Relaxed structures from a DFT study of Ca on Ga's site next to Si on Ga's site in GaN (P63mc)

They can include metastable forms, forms that only their symmetry keeps from distorting, and reference structures, such as a clean host or a free molecule. Many lattices were held, and may come from another functional. Learned potentials proposed many of the starting structures, and made any amorphous part.

A supercell with the defect (1 Ca, 76 Ga, 78 N and 1 Si atoms), relaxed in r2SCAN:
156
Lattice="11.1438 -2.7574 5.1846 -1.592 -8.2721 10.3692 6.3679 -5.5148 -10.3692" pbc="T T T"
N 7.951 -6.429 -8.417
Ga 6.37 -7.364 -7.763
N 4.784 -4.586 -5.859
N 6.378 -7.357 -5.812
N 12.755 -7.36 -5.825
N 9.561 -7.345 -5.836
Ga 4.781 -6.425 -5.201
Ga 7.97 -6.42 -5.205
Ga 11.152 -6.434 -5.185
Ga 6.367 -9.188 -5.139
N 9.571 -9.178 -3.256
N 4.756 -6.411 -3.262
N 7.982 -6.414 -3.266
N 6.354 -9.192 -3.153
N 12.743 -9.191 -3.233
N 15.924 -9.201 -3.225
N 11.15 -6.431 -3.232
N 3.179 -3.666 -3.239
N 6.367 -3.682 -3.226
Ga 4.73 -10.156 -2.607
Ga 8.008 -10.13 -2.604
Ga 11.148 -10.104 -2.585
Ga 14.325 -10.115 -2.587
Ga 9.55 -7.35 -2.596
Ga 12.734 -7.356 -2.592
Ga 15.911 -7.357 -2.621
Ga 6.369 -7.283 -2.611
Ga 4.766 -4.585 -2.586
Ga 7.964 -4.591 -2.582
N 4.536 -10.402 -0.675
N 8.184 -10.23 -0.722
N 6.37 -7.061 -0.732
N 6.208 -12.784 -0.593
N 11.203 -10.11 -0.638
N 14.344 -10.111 -0.642
N 3.21 -7.387 -0.636
N 12.744 -7.35 -0.64
N 9.554 -7.349 -0.64
N 11.148 -4.59 -0.632
N 4.736 -4.528 -0.637
N 7.993 -4.539 -0.634
N 3.15 -1.797 -0.636
Ca 6.343 -9.177 -0.082
Si 4.709 -11.981 -0.024
Ga 7.977 -11.951 -0.001
Ga 11.133 -11.949 -0.011
Ga 14.322 -11.947 -0.004
Ga 9.601 -9.206 -0.007
Ga 12.764 -9.188 0.007
Ga 4.774 -6.37 -0.007
Ga 7.972 -6.379 -0.006
Ga 11.145 -6.435 -0.001
Ga 14.332 -6.429 -0.007
Ga 6.37 -3.675 -0.006
Ga 3.156 -3.643 0.008
Ga 1.556 -0.904 0.007
N 4.757 -11.955 1.772
N 7.954 -11.949 1.948
N 11.133 -11.949 1.946
N 3.175 -9.198 1.95
N 9.555 -14.711 1.954
N 14.314 -11.95 1.95
N 9.558 -9.193 1.955
N 12.743 -9.192 1.961
N 1.597 -6.434 1.953
N 4.775 -6.427 1.953
N 7.962 -6.429 1.956
N 11.145 -6.436 1.953
N 3.173 -3.67 1.96
N 6.368 -3.679 1.951
N 9.554 -3.671 1.969
N 6.368 -9.191 2.16
Ga 6.361 -12.858 2.555
Ga 9.546 -12.87 2.588
Ga 12.719 -12.866 2.588
Ga 4.772 -10.104 2.597
Ga 7.964 -10.105 2.623
Ga 11.146 -10.11 2.593
Ga 14.337 -10.111 2.59
Ga 3.191 -7.353 2.588
Ga 9.548 -7.355 2.589
Ga 12.738 -7.353 2.591
Ga 6.368 -7.346 2.624
Ga 1.588 -4.597 2.604
Ga 4.771 -4.592 2.589
Ga 7.958 -4.598 2.592
Ga 11.141 -4.603 2.592
Ga 3.184 -1.832 2.589
Ga 6.369 -1.845 2.59
N 6.349 -12.853 4.506
N 9.535 -12.874 4.54
N 12.68 -12.877 4.539
N 1.587 -10.105 4.547
N 11.15 -10.11 4.549
N 3.187 -7.355 4.544
N 9.549 -7.353 4.548
N 12.737 -7.362 4.546
N 4.777 -4.591 4.541
N 7.965 -4.589 4.549
N 11.142 -4.611 4.546
N 14.42 -15.629 4.602
N 4.754 -10.134 4.55
N 7.981 -10.119 4.578
N 6.366 -7.328 4.581
N 1.587 -4.594 4.563
Ga 12.736 -14.701 5.186
Ga 4.77 -11.954 5.197
Ga 7.95 -11.953 5.184
Ga 14.274 -11.994 5.184
Ga 11.113 -11.946 5.185
Ga 3.181 -9.193 5.188
Ga 6.364 -9.193 5.152
Ga 9.559 -9.189 5.196
Ga 12.752 -9.205 5.184
Ga 11.145 -6.452 5.187
Ga 1.591 -6.443 5.181
Ga 4.77 -6.427 5.197
Ga 7.962 -6.433 5.197
Ga 3.19 -3.668 5.174
Ga 6.368 -3.682 5.188
Ga 9.558 -3.713 5.199
N 12.735 -14.704 7.132
N 7.959 -11.949 7.134
N 11.137 -11.949 7.136
N 3.182 -9.196 7.139
N 6.362 -9.192 7.122
N 9.557 -9.184 7.148
N 1.577 -6.458 7.13
N 7.962 -6.435 7.15
N 11.145 -6.436 7.14
N 4.764 -6.43 7.15
Ga 9.546 -12.866 7.78
Ga 12.725 -12.864 7.781
Ga 1.588 -10.103 7.777
Ga 4.778 -10.111 7.774
Ga 7.954 -10.106 7.762
Ga 11.147 -10.111 7.771
Ga 3.176 -7.36 7.783
Ga 6.361 -7.358 7.772
Ga -0.024 -7.34 7.769
Ga 9.554 -7.348 7.788
N 4.78 -10.11 9.73
N 7.964 -10.093 9.718
N 11.147 -10.113 9.721
N 3.176 -7.395 9.733
N 6.364 -7.356 9.73
N 9.56 -7.341 9.743
Ga 9.556 -9.189 10.341
Ga 7.977 -11.92 10.375
Ga 11.143 -11.944 10.376
Ga 3.187 -9.208 10.373
Ga 6.371 -9.191 10.37
N 11.136 -11.939 12.338
N 6.378 -9.198 12.337
N 9.543 -9.212 12.282
Ga 7.971 -10.112 12.962
